Simulation summary

fluorinated m-HfO2(001) with 7.6 bridging F/nm², Hf atom (bonded to 3 N and 5 C, and to O and F of the surface) of intact adsorbed HfCp(NMe2)3, 0.95 nm⁻² coverage / r2SCAN+rVV10 (remark: one of several forms of this termination; the surface is metastable, as it has a lower form) / vertical position with respect to the top non-H surface atom prior to adsorption: 1.8 Å
(101) face of alpha-cristobalite SiO2 carrying 4.9 hydroxyls per square nanometre as single silanols, Hf atom (in C2H7Cl2HfN2; bonded to 2 N and 2 Cl, and to 2 O of the surface) of the adsorbed product of the step O-HfCl3* + Me2NNH2 → O-HfCl2(NHNMe2)* + HCl (earlier: HfCl4 binds at O-H and loses Cl as HCl), 0.61 nm⁻² coverage / r2SCAN+rVV10 (remark: the product may have lower forms) / vertical position with respect to the top non-H surface atom prior to adsorption: 1.3 Å
clean p(2×2)-reconstructed Si0.5Ge0.5(100) surface with asymmetric dimers, Xe atom (no bond to the surface) of reacted XeF2 (split into Xe (with no bond to the surface) and 2 × F (on Si)), 0.82 nm⁻² coverage / r2SCAN+rVV10 (remark: one random arrangement of the alloy; other products may be lower) / vertical position with respect to the top non-H surface atom prior to adsorption: 1.7 Å
clean (100)-oriented TiN surface, Cl atom (bonded to Si, and to Ti of the surface; Cl-Si 2.17 Å, Cl-surface Ti 2.71 Å) of intact adsorbed SiMeCl3, 0.86 nm⁻² coverage / r2SCAN+rVV10 (remark: at best metastable, as a reacted form is lower) / vertical position with respect to the top non-H surface atom prior to adsorption: 2.6 Å
silicon (100) surface (2×1) whose dimers each carry one hydrogen atom and one OH group, with all the groups on the same side of the row, F atom (bonded to Ta; F-Ta 1.90 Å; one of 4 alike) of intact adsorbed TaF5, 0.85 nm⁻² coverage / r2SCAN+rVV10 (remark: the surface is metastable, as it has a lower form) / vertical position with respect to the top non-H surface atom prior to adsorption: 0.0 Å
bare Rh(111) surface, O atom (bonded to C; O-C 1.15 Å; one of 2 alike) of intact adsorbed dicobalt hexacarbonyl tert-butylacetylene, 1.01 nm⁻² coverage / r2SCAN+rVV10 (remark: partly dissociated, with a bond stretched by over 18%; at best metastable, as a reacted form is lower) / vertical position with respect to the top non-H surface atom prior to adsorption: 5.0 Å